First-principles data

r2SCAN predicts that Ti_Au^{0} (13-fold site) in Au3MnTi4 [P4/mmm] (32-atom cell) (remark: doubtful) has a net μ_spin per cell of 12.21 μB.
PBEsol gives Vac_Rb^{0} (8-fold site) in Rb2AsP2 [Fmmm] (50-atom cell) (remark: doubtful) a net μ_spin per cell of 0.463 μB and a largest single-site spin moment (m_max) of 0.014 μB.